DFT results

Crystal & Symmetry & Functional & Result \\
\hline
orthorhombic CaBr$_{2}$ & - & r2SCAN+rVV10 & field gradient Vzz (Ca) -0.54 ×10²¹ V/m²; field gradient's asymmetry (Ca) 0.32; quadrupole coupling size (Ca) 0.533 MHz; highest NQR line (Ca) 0.113 MHz; field gradient Vzz (Br) -10.5 ×10²¹ V/m²; field gradient's asymmetry (Br) 0.49 \\
Cs$_{2}$BaNpF$_{8}$ & #119 & r2SCAN+U & field gradient Vzz (Ba) -0.42 ×10²¹ V/m²; field gradient's asymmetry (Ba) 0.00; quadrupole coupling size (Ba) 2.39 MHz; highest NQR line (Ba) 1.20 MHz; field gradient Vzz (F) 4.73 ×10²¹ V/m²; field gradient's asymmetry (F) 0.13 \\
Bi$_{2}$Cr$_{3}$O$_{8}$ & #186 & r2SCAN+U & field gradient Vzz (Cr) 3.78 ×10²¹ V/m²; field gradient's asymmetry (Cr) 0.98; quadrupole coupling size (Cr) 13.7 MHz; highest NQR line (Cr) 7.88 MHz \\
La$_{2}$SnO$_{2}$Se$_{3}$ & #62 & r2SCAN meta-GGA & field gradient Vzz (La) 12.5 ×10²¹ V/m²; field gradient's asymmetry (La) 0.05; quadrupole coupling size (La) 62.3 MHz; highest NQR line (La) 13.3 MHz; field gradient Vzz (Sn) -13.0 ×10²¹ V/m²; field gradient's asymmetry (Sn) 0.57 \\
HfTa2N4 & Cmcm & r2SCAN meta-GGA & field gradient Vzz (Hf) -41.5 ×10²¹ V/m²; field gradient's asymmetry (Hf) 0.95; quadrupole coupling size (Hf) 3379 MHz; highest NQR line (Hf) 654 MHz; field gradient Vzz (Ta) -2.98 ×10²¹ V/m²; field gradient's asymmetry (Ta) 0.04 \\
C$_{20}$H$_{17}$O$_{2}$P & #9 & r2SCAN+rVV10 & field gradient Vzz (P) -0.68 ×10²¹ V/m²; field gradient's asymmetry (P) 0.66 \\
Ca2AcPaSe6 & R3 & r2SCAN+rVV10 & field gradient Vzz (Ac) 10.3 ×10²¹ V/m²; field gradient's asymmetry (Ac) 0.00; field gradient Vzz (Pa) -4.87 ×10²¹ V/m²; field gradient's asymmetry (Pa) 0.00 \\
LaYRu & P21/c & r2SCAN meta-GGA & field gradient Vzz (Ru) -3.74 ×10²¹ V/m²; field gradient's asymmetry (Ru) 0.67; quadrupole coupling size (Ru) 41.6 MHz; highest NQR line (Ru) 11.6 MHz \\
Hf$_{4}$Fe$_{3}$Al$_{16}$ & #123 & r2SCAN meta-GGA & field gradient Vzz (Hf) 7.27 ×10²¹ V/m²; field gradient's asymmetry (Hf) 0.20; quadrupole coupling size (Hf) 593 MHz; highest NQR line (Hf) 126 MHz \\
NiPt2Ag & R3m & r2SCAN meta-GGA & field gradient Vzz (Ni) -1.96 ×10²¹ V/m²; field gradient's asymmetry (Ni) 0.00; quadrupole coupling size (Ni) 7.67 MHz; highest NQR line (Ni) 3.84 MHz; field gradient Vzz (Ag) -2.71 ×10²¹ V/m²; field gradient's asymmetry (Ag) 0.00 \\
UZrSe$_{4}$ & #12 & r2SCAN+rVV10 & field gradient Vzz (Zr) -2.77 ×10²¹ V/m²; field gradient's asymmetry (Zr) 0.51; quadrupole coupling size (Zr) 11.8 MHz; highest NQR line (Zr) 3.38 MHz \\
Ta$_{10}$Ga$_{6}$N & #162 & r2SCAN meta-GGA & field gradient Vzz (Ga) -7.40 ×10²¹ V/m²; field gradient's asymmetry (Ga) 0.83; quadrupole coupling size (Ga) 30.6 MHz; highest NQR line (Ga) 17.0 MHz; field gradient Vzz (N) 0.24 ×10²¹ V/m²; field gradient's asymmetry (N) 0.00 \\
Ba$_{2}$RhCu & #38 & r2SCAN meta-GGA & field gradient Vzz (Rh) 6.19 ×10²¹ V/m²; field gradient's asymmetry (Rh) 0.91; field gradient Vzz (Cu) -5.70 ×10²¹ V/m²; field gradient's asymmetry (Cu) 0.35; quadrupole coupling size (Cu) 30.3 MHz; highest NQR line (Cu) 15.5 MHz \\
Ba$_{2}$ThHfO$_{6}$ & #87 & r2SCAN meta-GGA & field gradient Vzz (Ba) -9.91 ×10²¹ V/m²; field gradient's asymmetry (Ba) 0.00; quadrupole coupling size (Ba) 56.5 MHz; highest NQR line (Ba) 28.3 MHz; field gradient Vzz (Th) -0.66 ×10²¹ V/m²; field gradient's asymmetry (Th) 0.00 \\
K$_{2}$AuPuO$_{6}$ & #139 & r2SCAN+U & field gradient Vzz (K) -0.45 ×10²¹ V/m²; field gradient's asymmetry (K) 0.00; quadrupole coupling size (K) 0.663 MHz; highest NQR line (K) 0.332 MHz \\
C$_{16}$H$_{12}$N$_{4}$O$_{2}$S & #2 & r2SCAN+rVV10 & field gradient Vzz (S) 20.1 ×10²¹ V/m²; field gradient's asymmetry (S) 0.03; quadrupole coupling size (S) 33.8 MHz; highest NQR line (S) 16.9 MHz \\
YRuP & #62 & r2SCAN meta-GGA & field gradient Vzz (P) 1.51 ×10²¹ V/m²; field gradient's asymmetry (P) 0.12 \\
Sc$_{2}$Co$_{3}$Rh & #194 & r2SCAN meta-GGA & field gradient Vzz (Sc) 0.14 ×10²¹ V/m²; field gradient's asymmetry (Sc) 0.00; quadrupole coupling size (Sc) 0.722 MHz; highest NQR line (Sc) 0.155 MHz; field gradient Vzz (Co) -1.07 ×10²¹ V/m²; field gradient's asymmetry (Co) 0.31 \\
LaMgGa3 & Cmcm & r2SCAN meta-GGA & field gradient Vzz (La) -3.30 ×10²¹ V/m²; field gradient's asymmetry (La) 0.16; quadrupole coupling size (La) 16.4 MHz; highest NQR line (La) 3.52 MHz; field gradient Vzz (Mg) -1.57 ×10²¹ V/m²; field gradient's asymmetry (Mg) 0.30 \\
K3AgSe2 & R-3c & r2SCAN+rVV10 & field gradient Vzz (K) 1.49 ×10²¹ V/m²; field gradient's asymmetry (K) 0.34; quadrupole coupling size (K) 2.17 MHz; highest NQR line (K) 1.11 MHz; field gradient Vzz (Ag) -23.6 ×10²¹ V/m²; field gradient's asymmetry (Ag) 0.00 \\
WSe$_{2}$ & #12 & r2SCAN+rVV10 & field gradient Vzz (W) 13.4 ×10²¹ V/m²; field gradient's asymmetry (W) 1 \\
TlCd$_{3}$(CO$_{3}$)$_{4}$ & #155 & r2SCAN meta-GGA & field gradient Vzz (Tl) -5.37 ×10²¹ V/m²; field gradient's asymmetry (Tl) 0.00; field gradient Vzz (Cd) -1.80 ×10²¹ V/m²; field gradient's asymmetry (Cd) 0.06 \\
CaAgBi2 & P4/nmm & r2SCAN+rVV10 & field gradient Vzz (Ca) 0.16 ×10²¹ V/m²; field gradient's asymmetry (Ca) 0.00; quadrupole coupling size (Ca) 0.162 MHz; highest NQR line (Ca) 0.035 MHz; field gradient Vzz (Ag) 0.45 ×10²¹ V/m²; field gradient's asymmetry (Ag) 0.00 \\
CaCo2Si3 & Cmcm & r2SCAN meta-GGA & field gradient Vzz (Ca) -1.50 ×10²¹ V/m²; field gradient's asymmetry (Ca) 0.57; quadrupole coupling size (Ca) 1.48 MHz; highest NQR line (Ca) 0.307 MHz; field gradient Vzz (Co) -2.74 ×10²¹ V/m²; field gradient's asymmetry (Co) 0.27 \\
ThB$_{4}$ & #127 & r2SCAN meta-GGA & field gradient Vzz (Th) 20.4 ×10²¹ V/m²; field gradient's asymmetry (Th) 0.60; quadrupole coupling size (Th) 1535 MHz; highest NQR line (Th) 434 MHz \\
Ta8Nb2Au & C2/m & r2SCAN meta-GGA & field gradient Vzz (Nb) -1.36 ×10²¹ V/m²; field gradient's asymmetry (Nb) 0.60; quadrupole coupling size (Nb) 10.5 MHz; highest NQR line (Nb) 1.70 MHz \\
KCuCoCl$_{5}$ & #15 & r2SCAN+U+rVV10 & field gradient Vzz (K) 1.11 ×10²¹ V/m²; field gradient's asymmetry (K) 0.35; quadrupole coupling size (K) 1.62 MHz; highest NQR line (K) 0.827 MHz; field gradient Vzz (Cu) -14.0 ×10²¹ V/m²; field gradient's asymmetry (Cu) 0.02 \\
TiCu9 & C2/m & r2SCAN meta-GGA & field gradient Vzz (Ti) -2.22 ×10²¹ V/m²; field gradient's asymmetry (Ti) 0.90; quadrupole coupling size (Ti) 13.2 MHz; highest NQR line (Ti) 2.59 MHz \\
TlMnSbSe$_{3}$ & #11 & r2SCAN+rVV10 & field gradient Vzz (Tl) 5.68 ×10²¹ V/m²; field gradient's asymmetry (Tl) 0.69; field gradient Vzz (Mn) 1.23 ×10²¹ V/m²; field gradient's asymmetry (Mn) 0.47; quadrupole coupling size (Mn) 9.85 MHz; highest NQR line (Mn) 2.84 MHz \\
YNbO2(TeO3)2 & Cmce & r2SCAN meta-GGA & field gradient Vzz (Y) 2.85 ×10²¹ V/m²; field gradient's asymmetry (Y) 0.91; field gradient Vzz (Nb) 9.71 ×10²¹ V/m²; field gradient's asymmetry (Nb) 0.56; quadrupole coupling size (Nb) 75.2 MHz; highest NQR line (Nb) 12.2 MHz \\
TlRhCl$_{6}$ & #5 & r2SCAN+rVV10 & field gradient Vzz (Tl) 9.88 ×10²¹ V/m²; field gradient's asymmetry (Tl) 0.27; field gradient Vzz (Rh) -0.66 ×10²¹ V/m²; field gradient's asymmetry (Rh) 0.22 \\
Y4Fe4Al & C2/m & r2SCAN meta-GGA & field gradient Vzz (Al) 3.26 ×10²¹ V/m²; field gradient's asymmetry (Al) 0.31; quadrupole coupling size (Al) 11.6 MHz; highest NQR line (Al) 3.41 MHz \\